Computed values

crystal; functional; remark; result
SiH2F* dissociation to SiHF* + H* on Ni-terminated δ-Ni2Si(100) (cell axes ordered b < a < c); harmonic transition-state theory on optB88-vdW//rev-vdW-DF2; the same calculation in rev-vdW-DF2 missed its lab check on barriers; "decadic logarithm of the forward rate coefficient in s⁻¹ at 200 °C 10.2; decadic logarithm of the forward rate coefficient in s⁻¹ at 300 °C 10.8; decadic logarithm of the forward rate coefficient in s⁻¹ at 400 °C 11.3; log10 of the reverse rate constant in s⁻¹ at 300 °C, per site at unit coverages 12.9"
CH2CHCHCHO(a) → CH2CHCHCO(a) + H(a) on the Rh(111) facet; harmonic transition-state theory on r²SCAN+rVV10//rev-vdW-DF2; "the same calculation in rev-vdW-DF2 missed its lab check on barriers; the slab's lower magnetic state isn't used"; "decadic logarithm of the forward rate coefficient in s⁻¹ at 200 °C 10.9; decadic logarithm of the forward rate coefficient in s⁻¹ at 300 °C 11.3; decadic logarithm of the forward rate coefficient in s⁻¹ at 400 °C 11.5; log10 of the reverse rate constant in s⁻¹ at 300 °C, per site at unit coverages 7.3"
the reaction MoO((CH3)3CN)* → Mo((CH3)3CN)* + O* on Mo(321); harmonic transition-state theory on RPBE//rev-vdW-DF2; -; "decadic logarithm of the forward rate coefficient in s⁻¹ at 200 °C 6.7; decadic logarithm of the forward rate coefficient in s⁻¹ at 300 °C 7.8; decadic logarithm of the forward rate coefficient in s⁻¹ at 400 °C 8.6; log10 of the reverse rate constant in s⁻¹ at 300 °C, per site at unit coverages 5.8"
the reaction (CH3)3CN* → CH3C(CH2)(CH3)N* + H* on Si-terminated tetragonal MoSi2(112); harmonic transition-state theory on r²SCAN+rVV10//rev-vdW-DF2; the same calculation in rev-vdW-DF2 missed its lab check on barriers; "decadic logarithm of the forward rate coefficient in s⁻¹ at 200 °C -4.8; decadic logarithm of the forward rate coefficient in s⁻¹ at 300 °C -1.7; decadic logarithm of the forward rate coefficient in s⁻¹ at 400 °C 0.5"
c-[CCHCH(O)CH2CH2CH]* + O* → c-[CCCH2CH2CH(O)CH]* + OH* on Ru(0001); harmonic transition-state theory on rev-vdW-DF2; this method missed its lab check on barriers; "log10(kf/s⁻¹) at 200 °C, per site at unit coverages -0.7; log10(kf/s⁻¹) at 300 °C, per site at unit coverages 1.8; log10(kf/s⁻¹) at 400 °C, per site at unit coverages 3.5; log10 of the reverse rate constant in s⁻¹ at 300 °C, per site at unit coverages 5.3"
elementary step CCCHCCF* + * → CCCHCC* + F* on θ-CuAl2(001) with Al termination; harmonic transition-state theory on optB88-vdW//rev-vdW-DF2; the same calculation in rev-vdW-DF2 missed its lab check on barriers; "decadic logarithm of the forward rate coefficient in s⁻¹ at 200 °C 8.8; decadic logarithm of the forward rate coefficient in s⁻¹ at 300 °C 9.6; decadic logarithm of the forward rate coefficient in s⁻¹ at 400 °C 10.1; log10 of the reverse rate constant in s⁻¹ at 300 °C, per site at unit coverages -4.6"
CHCH2CCCHCHC(a) → CHCHCCCHCHC(a) + H(a) on the Ir(211) facet; harmonic transition-state theory on r²SCAN+rVV10//rev-vdW-DF2; the same calculation in rev-vdW-DF2 missed its lab check on barriers; "decadic logarithm of the forward rate coefficient in s⁻¹ at 200 °C 6.1; decadic logarithm of the forward rate coefficient in s⁻¹ at 300 °C 7.5; decadic logarithm of the forward rate coefficient in s⁻¹ at 400 °C 8.5; log10 of the reverse rate constant in s⁻¹ at 300 °C, per site at unit coverages 2.5"
SiH2I(ads) → SiH2(ads) + I(ads) on NiSi(111) with mixed Ni/Si termination; harmonic transition-state theory on RPBE//rev-vdW-DF2; -; "decadic logarithm of the forward rate coefficient in s⁻¹ at 200 °C 9.3; decadic logarithm of the forward rate coefficient in s⁻¹ at 300 °C 9.9; decadic logarithm of the forward rate coefficient in s⁻¹ at 400 °C 10.3; log10 of the reverse rate constant in s⁻¹ at 300 °C, per site at unit coverages 5.3"